First-principles data

r2SCAN ΔSCF on r2SCAN+rVV10 geometries gives an O atom (in C3H9O4Si; bonded to H and O; donating an H bond to O) of the adsorbed product of the step O-SiHMe(OEt)* + O3 → O-SiMe(OEt)(OOOH)* (earlier: SiHMe(OEt)2 binds at O-H and loses OEt as EtOH) on α-cristobalite SiO₂(101) surface with 4.9 single silanol groups per nm² (coverage 0.61 × 10¹⁴ cm⁻²) (remark: its lab check passed, but had no case like this; the product may have lower forms; less sure, as electrons probably drifted into a level that the hole pulls down) a BE(O 1s) relative to E_vac of the surface prior to adsorption (single-line experimental calibration) of 539.69 eV, an O 1s BE shift from the substrate signal of 1.71 eV and a final-state (screening) contribution to the O 1s binding energy shift from the substrate line of 0.03 eV. r2SCAN ΔSCF on r2SCAN+rVV10 geometries gives an O atom (in H2O2Zr; bonded to H and Zr) of the adsorbed product of the step O-H* + O-Zr(OH)3* → (O)2Zr(OH)2* + H2O (earlier: ZrCl4 binds at O-H and loses Cl as HCl, then H2O replaces the grafted group's Cl with OH, releasing HCl (three times)) on hydroxylated m-HfO₂(1̄11) with terminal and bridging OH coverages of 2.3 and 2.3 nm⁻² (coverage 0.76 × 10¹⁴ cm⁻²) (remark: its lab check passed, but had no case like this; the product may have lower forms) a BE(O 1s) relative to E_vac of the surface prior to adsorption (single-line experimental calibration) of 537.01 eV, an O 1s BE shift from the substrate signal of 1.80 eV, an O 1s core-level shift excluding final-state screening, relative to the same line of the substrate of 0.35 eV and a final-state (screening) contribution to the O 1s binding energy shift from the substrate line of 1.45 eV.